RhPd4Ni4 in I4/mmm, (110) surface, 22.4 Å film by DFT-PBEsol → surface energy 1.93 J/m²
strontium molybdate in Cmcm, (100) slab, t$_{film}$ = 7.6 Å by DFT-r2SCAN → surface energy 0.28 J/m²
Y$_4$Ge$_2$N in I4/mmm, (001) slab, t$_{film}$ = 15.1 Å by TM (remark: doubtful: it includes the strain energy of another functional's geometry) → surface energy 0.96 J/m²
Fe$_2$CoPdNi$_2$ in C2/m, (100) slab, t$_{film}$ = 7.5 Å by DFT-PBEsol → surface energy 2.36 J/m²